According to MS-B86bl, tetragonal Ir2MoTa (space group I-4m2, no. 119) has a volume of 15.2 Å³ per atom.

According to r2SCAN, cubic Mo3Ta5 (space group Im-3m, no. 229) has a resistivity at 300 K of 12.7 μΩ cm.

At the AFQMC level, tetragonal BCu2GaS4 (space group I-4, no. 82) shows a cohesive energy of 4.153 eV/atom.

According to HSE06, hexagonal CGaW2 (space group P63/mmc, no. 194) has an elastic constant C33 of 349.9 GPa, an elastic constant C44 of 144.8 GPa, a Poisson's ratio (Hill average) of 0.298, a longitudinal speed of sound in a polycrystal of 5.156 km/s, a transverse speed of sound in a polycrystal of 2.768 km/s and an elastic Debye temperature of 389.7 K.